{"compound": "the reactant complex of the gas-phase silylation AlCl3 + Si2H6 → Al(SiH3)Cl2 + SiH3Cl", "system": "singlet", "method": "ωB97X-D3(BJ)", "entropy at 298 K and 1 bar relative to the separated reactants [J/(mol K)]": -140.3, "Al-H distance (additional bond between the two reactants) [Å]": 1.85, "Al-H Mayer bond order (additional bond between the two reactants)": 0.27, "total Hirshfeld charge on the first reactant's atoms [e]": -0.14}
{"compound": "hydrogenated amorphous silicon carbonitride (SiCN:H) with 21% H (modelled as Si46N32C26H28)", "system": "one HF molecule, at one cell's lowest site, centred 2.01 Å from the nearest atom of the undisturbed glass, closest contact H to N 1.62 Å", "method": "r2SCAN+rVV10", "remark": "not checked against measurements; the glass is a bond-switching model; for the intact gas, which may also react with the glass", "solution energy (from the free gas, negative if bound) [eV]": -0.79, "zero-point correction to the solution energy [eV]": 0.06}
{"compound": "hydrogenated amorphous silicon carbide (a-SiC:H, 42 at.% H, Si40C44H60 cell)", "system": "reaction Si-H + HCl → Si-Cl + H2 of one molecule with one Si-H bond, for one reaction site picked to give a low-energy transition state, where H bonded to 1 Si is displaced from Si bonded to 1 H and 3 C, breaking a 1.49 Å bond", "method": "transition-state theory on r2SCAN+rVV10", "remark": "not checked against measurements; the glass is a bond-switching model; no tunnelling or back reaction", "log10 of the prefactor in s⁻¹ (including the zero-point term, 900 °C)": 13.2}
{"compound": "gas-phase ion-pair process e⁻ + Sc(NH2)2 → Sc(NH2)⁺ + NH2⁻ + e⁻", "method": "PBE0-D3(BJ)//ωB97X-D3(BJ)", "remark": "not checked against measurements", "thermochemical threshold energy at 0 K [eV]": 9.34}
{"compound": "a-InGaZnO (In:Ga:Zn = 1:2:1)", "system": "O atom (bonded to 1 In and 2 Zn; 2.71 Å from the defect) at an O vacancy holding two H (charge +2; as one H on metal and a hydroxyl; the missing O was bonded to 1 Ga and 3 Zn; nearest metals Zn at 1.8 Å, Zn at 1.9 Å, Zn at 2.1 Å, Ga at 2.4 Å and In at 3.4 Å)", "method": "r²SCAN", "remark": "not checked against measurements; a learned potential made the glass; without the cell's charged background, about 0.2 eV higher per unit of positive charge; with the core hole its sign may differ", "initial-state O 1s binding-energy shift (relative to its element's mean in the defect-free film) [eV]": -0.53, "initial-state O 1s binding-energy shift (relative to the same atom without the defect) [eV]": 0.20}
{"compound": "EtOH adsorbed on amorphous SiO2 with 4.1 F per nm²", "system": "undissociated, 0.69 molecules/nm²", "method": "ωB97M-V//r2SCAN+rVV10", "remark": "not checked against measurements; one small patch, and a learned potential made the glass; the surface is metastable, as it has a lower form", "adsorption energy (negative if bound) [eV]": -0.56}
{"compound": "two-atom system of uncharged Ru and Cd in free space", "system": "in the lowest electronic state located", "method": "scalar-relativistic r2SCAN", "highest occupied orbital energy (0.35 Å apart) [eV]": -4.78, "highest occupied orbital energy (0.4 Å apart) [eV]": -5.02, "highest occupied orbital energy (0.45 Å apart) [eV]": -4.94, "highest occupied orbital energy (0.5 Å apart) [eV]": -5.25, "highest occupied orbital energy (0.6 Å apart) [eV]": -5.26, "highest occupied orbital energy (0.7 Å apart) [eV]": -4.76}
{"compound": "single Cu adatom at an Ti-substituted A-type step of Cu(111), with every second edge atom replaced by Ti", "method": "RPBE", "remark": "the same calculation in r2SCAN+rVV10 missed its lab check on barriers; the added element's arrangement is assumed", "hopping barrier on the upper terrace [eV]": 0.047, "hopping barrier along the step's foot [eV]": 0.327, "barrier for descending the step by a hop, from its upper edge [eV]": 0.299, "Ehrlich-Schwoebel barrier by a hop (descent saddle less terrace saddle) [eV]": 0.027, "barrier for descending the step by exchange, from its upper edge [eV]": 0.114, "Ehrlich-Schwoebel barrier by exchange (descent saddle less terrace saddle) [eV]": -0.158}
{"compound": "the reaction Al(CH3)3* → Al(CH3)2* + CH3* on Al/Ni-terminated NiAl(110) precovered with 8.5 CO per nm²", "system": "0.94 nm² cell", "method": "rev-vdW-DF2", "remark": "this method puts whole depositions too far uphill; it may split as it lands", "reaction energy (each species adsorbed separately) [eV]": -0.08}
{"compound": "Ir/Cl/Ir sandwich with fcc (001) leads and an Cl coverage of 6.8 atoms/nm²", "system": "bottom-up layer sequence, 0° between close-packed rows", "method": "r²SCAN", "remark": "an idealized interface; a lower structure may exist", "net Bader charge per area of the Cl [e/nm²]": -2.5}
{"compound": "a single Cu adatom on bare GaN(10-10)", "method": "rev-vdW-DF2", "remark": "the same calculation in r2SCAN+rVV10 missed its lab check on barriers", "hopping diffusion barrier in the easiest direction [eV]": 0.520, "hopping diffusion barrier in the second easiest direction [eV]": 1.018}
{"compound": "amorphous-like RuO2 layer on Ru(0001) with 3.8 surface OH per nm² (modelling Ru's native oxide)", "system": "reaction O-H* + WF6 → O-WF5* + HF, in-plane cell area 1.57 nm², pressure of the gas 10 Pa", "method": "transition-state theory on optB88-vdW//r2SCAN+rVV10", "remark": "r2SCAN+rVV10 missed its lab check on sticking probabilities; a lower path may exist; includes a rearrangement of the surface; its electronic state is in doubt; one patch of a glass that a learned potential made; with estimated vibrations", "Arrhenius activation energy of the reaction from the adsorbed state (250 °C) [eV]": 0.81, "log10 of the rate constant of the reaction from the adsorbed state in s⁻¹ (250 °C)": 5.5}
{"compound": "a-Al2O3 with 7.2 F/nm²", "system": "reaction Al* + F* + HNMe2(g) → Al(NMe2)* + HF(g) at a top Al atom (originally bonded to 2 O and 2 F), 1.11 nm² surface cell", "method": "ωB97M-V//r2SCAN+rVV10", "remark": "not checked against measurements; one patch of a glass that a learned potential made; the surface is metastable, as it has a lower form", "reaction energy of the ligand's uptake [eV]": 0.92}
{"compound": "complex of one oxygen vacancy and 2 hydrogen atoms near the a-HfO2/a-InGa3Zn2O8 interface", "system": "d_int = 2.5 Å (in a-InGa3Zn2O8, from interface #1)", "method": "HISS", "remark": "one site in one model; includes a wider rearrangement of the stack; a lower structure may be missing; the passivant doesn't stay bonded at the defect; not checked against measurements", "binding energy (positive if bound) relative to 2 free H atoms (Fermi level at the VBM of amorphous InGa3Zn2O8) [eV]": 12.67, "binding energy (positive if bound) relative to 2 free H atoms (Fermi level at mid-gap of amorphous InGa3Zn2O8) [eV]": 8.86}
{"compound": "germanium", "system": "complex of a germanium vacancy and a germanium vacancy, at the measured lattice, charge -3, spin 1/2, about C1 symmetry, nucleus: Ge with 4 Ge at 2.46 to 2.52 Å, 5.63 Å from the atom with the most spin", "method": "r2SCAN on HSE06 geometries", "remark": "probably depends on the cell's size; sensitive to the k-mesh", "net spin on the atom (in its Voronoi cell) [electrons]": 0.034}
{"compound": "4H-carborundum", "space_group": "P63mc, No. 186", "system": "boron interstitial, 4H structure, charge state +1, defect density 1e20 cm^-3, orientationally averaged, electron-phonon scattering not included", "method": "r2SCAN + T-matrix and Boltzmann transport", "remark": "this method missed its lab check on dopants that give free carriers; the defect's scattering is probably a little low", "lattice thermal conductivity at 300 K (with only the defect's force-constant change, as if it had no mass) [W/(m K)]": 276}
{"compound": "Mn_2 cluster on the clean TiN(100) surface", "system": "most stable structure located, not reacted with the substrate", "method": "RPBE", "remark": "the same calculation in r2SCAN+rVV10 missed its lab check", "binding energy per atom against isolated adatoms (positive if bound) [eV]": 0.47, "energy to detach one atom as an isolated adatom [eV]": 0.94, "binding energy per atom against free atoms (positive if bound) [eV]": 1.49}
{"compound": "hafnium zirconate", "space_group": "Pc, No. 7", "system": "complex of an oxygen vacancy and a zirconium vacancy, polar orthorhombic phase, Hf and Zr in alternate (001) planes, charge -1, spin 1/2, on the O site with 1 Hf and 2 Zr at a mean 2.11 Å, about C1 symmetry, nucleus: O with 2 Hf at 2.09 Å, 1 O at 2.21 Å and 1 Zr at 2.73 Å, with the most spin", "method": "r2SCAN on HSE06 geometries", "remark": "this charge is never the stable one", "quadrupole coupling eQVzz/h of ¹⁷O [MHz]": -10.4, "net spin on the atom (in its Voronoi cell) [electrons]": 0.656}
{"compound": "perovskite SrZrO3 with 4 Sr replaced by Ba in a supercell of 8 formula units", "system": "disorder represented by one SQS, zero external stress, Pmm2 space group, a ≤ b ≤ c in pseudocubic notation", "method": "GGA-PBEsol", "remark": "not checked against measurements; includes local shifts around the defects", "mean polar displacement of Zr along a [Å]": 0.000, "mean polar displacement of Zr along b [Å]": 0.000, "mean polar displacement of Zr along c [Å]": 0.001, "ionic polarization from formal charges [μC/cm²]": 0.2}
{"compound": "aqueous-phase [Ge(H2O)4]2+", "system": "distorted seesaw, singlet", "method": "ωB97M-V/SMD//B3LYP-D4 with no outer waters", "lowest Wiberg bond order from Ge to water": 0.32, "highest Wiberg bond order from Ge to water": 0.49}
{"compound": "two-atom system of uncharged F and Ru in free space", "system": "lowest-energy state found, with respect to the isolated atoms", "method": "scalar-relativistic r2SCAN", "remark": "not checked against measurements", "interaction energy (1.1 Å apart) [eV]": 27.44, "interaction energy (1.2 Å apart) [eV]": 14.65, "interaction energy (1.3 Å apart) [eV]": 6.581, "interaction energy (1.4 Å apart) [eV]": 1.674, "interaction energy (1.5 Å apart) [eV]": -1.162, "interaction energy (1.6 Å apart) [eV]": -2.839}
{"compound": "indium gallium zinc oxide", "space_group": "P2/m, No. 10", "system": "complex of a tin substitutional on gallium and a gallium vacancy, Ga and Zn ordered in rows, charge -1, spin 1/2, about C1 symmetry, nucleus: Zn with 4 O at 1.96 to 1.99 Å, 1.99 Å from the atom with the most spin", "method": "r2SCAN on HSE06 geometries", "remark": "this charge is never the stable one; the isotropic part lacks core polarization", "isotropic ⁶⁷Zn hyperfine coupling a [MHz]": -16.9, "axial ⁶⁷Zn hyperfine coupling b (A∥ = a + 2b) [MHz]": -2.20}
{"compound": "gaseous SiMe3(NHMe)", "system": "name: trimethyl(methylamino)silane", "method": "ωB97M-V//ωB97X-D3(BJ)", "N 2p share of the orbital emptied by vertical ionization [%]": 70, "C 2p share of the orbital emptied by vertical ionization [%]": 15, "H 1s share of the orbital emptied by vertical ionization [%]": 10, "root-mean-square radius of the orbital emptied by vertical ionization [Å]": 1.7}
{"compound": "SiCl4 adsorbed on Si(111), with one F on each top Si atom", "system": "coverage 0.87 per nm², intact", "method": "r2SCAN+rVV10", "remark": "an idealized termination", "shortest nonbonded distance from adsorbate Si to surface F [Å]": 3.26, "largest change in Si-Cl bond length on adsorption [Å]": 0.002}
{"compound": "cyclo[C(C(CH)(CH3))CCHC(CH3)(O)CHCH]_ad → cyclo[C(C(C)(CH3))CCHC(CH3)(O)CHCH]_ad + H_ad on the (10-11) surface of Ru", "method": "optB88-vdW//rev-vdW-DF2", "remark": "not checked against measurements", "reaction energy (each species adsorbed separately) [eV]": -0.12}
{"compound": "Rh7B3 (rhodium boride)", "space_group": "P63mc, No. 186", "system": "after r2SCAN structural relaxation", "method": "r²SCAN", "product ρλ of resistivity and mean free path (constant mean free path, along a) [×10⁻¹⁶ Ω m²]": 13.9, "product ρλ of resistivity and mean free path (constant mean free path, along c) [×10⁻¹⁶ Ω m²]": 15.5, "product ρλ of resistivity and mean free path (constant mean free path, from the conductivity's mean over directions) [×10⁻¹⁶ Ω m²]": 14.4}
{"compound": "Ga0.75Sc0.25N (wurtzite), Al content 8.33% of cation sites", "system": "zero pressure, one Ga32Sc12Al4N48 SQS, single-domain state", "method": "r2SCAN+rVV10", "remark": "not checked against measurements", "piezoelectric constant e33 [C/m²]": 1.60, "piezoelectric constant e31 [C/m²]": -0.55, "piezoelectric constant e15 [C/m²]": -0.27, "piezoelectric constant e31,f of a clamped film [C/m²]": -1.28}
{"compound": "H3O⁺-assisted hydrolysis of Al(OH)2(H2O)–SbH2 (a cluster mimicking AlSb) at the Al–Sb bond in water", "system": "3 more waters included explicitly, 1 mol dm⁻³ etchant, proceeds by hydrolysis", "method": "B3LYP-D4/C-PCM", "remark": "this method missed its lab check; the metal has fewer neighbors than in many solids, so may react far more easily than its film; the metal may hold too few waters; ωB97M-V's barriers on metals are below measured ones", "Gibbs energy rise at 25 °C (between the two points that set ωB97M-V's barrier) [kJ/mol]": 52.1}
{"compound": "amorphous SiO2 with one OH group to six Si (modelled as Si36O75H6)", "system": "one He atom, at one cell's lowest site, centred 3.2 Å from the nearest atom of the undisturbed glass, closest contacts He to O 3.20 Å and He to O 3.35 Å", "method": "rev-vdW-DF2 on r2SCAN+rVV10 geometries", "remark": "not checked against measurements; the glass is a bond-switching model", "solution energy (from the free gas, negative if bound) [eV]": -0.06}
{"compound": "third transition state in the aqueous cleavage of the Si-Cl bond of SiCl3-Cl by water", "system": "3 further explicit waters, in pure water, associative path; at this point: Si-Cl breaks", "method": "B3LYP-D4/C-PCM", "Si-Cl distance (bond to the leaving group) [Å]": 2.499, "magnitude of the imaginary frequency [cm-1]": 50}
{"compound": "amorphous Si3N4 with surface densities of 4.3 NH2 and 4.3 NH per nm²", "system": "Si2Cl6 adsorbed, in-plane cell area 1.16 nm², pressure of the gas 10 Pa", "method": "transition-state theory on ωB97M-V//r2SCAN+rVV10", "remark": "not checked against measurements; includes a surface proton's move; one patch of a glass that a learned potential made; the slab has a lower form", "log10 of the equilibrium fractional coverage by the intact molecule, ignoring reactions (250 °C)": -2.9}
{"compound": "a-TiO2 with an OH site density of 4.1 sites/nm²", "system": "reaction O-H* + Ru(tmm)(CO)3 → O-Ru(CO)3(tmm·H)* (Ru(tmm)(CO)3 = tricarbonyl(trimethylenemethane)ruthenium) at a full inhibitor layer of 3-hexyne (bound by hexyne + H* → C6H11*; 2.7 per nm²), 1.46 nm² supercell", "method": "r2SCAN+rVV10", "remark": "one patch of a glass that a learned potential made", "reacting H-C distance at the transition state [Å]": 1.52, "reacting Ru-O distance at the transition state [Å]": 2.23, "reacting O-H distance at the transition state [Å]": 1.12, "reacting Ru-C distance at the transition state [Å]": 3.32}